We ran DFT-HSE06 on In₃Al₅Sb₄As₄ (Cm, no. 8) and found that its V/N is 29 Å³ per atom.
When intermetallic Sc₂HfZn₆(101̄0) (P6/mmm, no. 191) (19.3 Å thick film) is calculated with DFT-HSE06, the computed VBM–CBM gap is 0.0 eV.
When PtCs₂IClBr₂ (Pm, no. 6) is calculated with r2SCAN0, the V/N is 42 Å³ per atom.
When MoWSi₂C₄(112̄0) (P3m1, no. 156) (4.6 Å thick film) is calculated with DFT-PBEsol, the electron affinity χ is 4.7 eV.
When intermetallic ScZrIn (P6₃/mmc, no. 194) is calculated with DFT-PBEsol (remark: doubtful: the cells may differ in a second way, such as a distortion that only some of them made, so their differences needn't come from the stated change), the density of states within about 0.2 eV of the Fermi energy is 1.391 states/eV per atom.
When the (100) surface of Sc₃PdO (scandium palladium oxide) (I4/mcm, no. 140) (12.1 Å thick film) is calculated with SevenNet-l3i5 (machine-learned potential), the E_surf is 0.9 J m⁻².
We ran r2SCAN+SOC on a substitutional tellurium impurity at the sulfur site (TeS) (site 1 of 2) in Sc₈As₃SeS₄ (R3̄m, no. 166) (sublattice concentration 1/8) and found that its substitutional energy is 2.4 eV.
We ran DFT-r2SCAN on intermetallic Y₂AgZn₄Al₃ (C222, no. 21) and found that its a is 5.863 Å, its cell parameter along the b axis is 5.883 Å and its c-axis length is 10.77 Å.
We ran DFT-r2SCAN on Na substituting for Ta in Ta2O5 (Cmmm) (1 in 8) and found that its highest spin moment of any atom is 0.736 μ_B.
When a substitutional gallium impurity at the cobalt site (GaCo) (site 3 of 3) in intermetallic Mn₃Co₄Pt (P4̄m2, no. 115) (sublattice concentration 1/16) is calculated with DFT-PBEsol (remark: doubtful), the substitutional energy is -0.3 eV.
When the (010) surface of SrAuGa2Sn (Imm2) (9.3 Å film) is calculated with AM05, the work function is 3.5 eV.
We ran DFT-HSE06 on a substitutional tin impurity at the silicon site (SnSi) (site 1 of 2) in two-layer pseudowollastonite (calcium metasilicate) (C2/c, no. 15) (sublattice concentration 1/6) and found that its a is 11.93 Å, its cell parameter along the b axis is 6.886 Å, its c-axis length is 10.74 Å, its ⟨d⟩ from the doped site to its 4 NNs is 1.927 Å and its relative change in volume per atom is 3.193 %.
We ran PBEsol0 on Fe₃Li₃Cs₃AsS₅ (P1, no. 1) (distant pair) (remark: doubtful) and found that its computed widest band gap in the vicinity of the Fermi level is 1.701 eV.
We ran WC on a neutral Pt-on-Cm antisite in CmPt2 (Fd-3m) (24-atom cell) and found that its density of states within about 0.4 eV of the Fermi energy is 0.588 states/eV per atom, its spin polarization near the Fermi level is -1.46 %, its net spin magnetisation per cell is 48.3 μ_B and its highest spin moment of any atom is 6.665 μ_B.
We ran DFT-r2SCAN on CaBi2O6 (P-31m) and found that its ΔH_f is -1.5 eV atom⁻¹.
When intermetallic Pt₅Pd(110) (P4/mmm, no. 123) (7.8 Å thick film) is calculated with DFT-r2SCAN, the work function is 5.5 eV.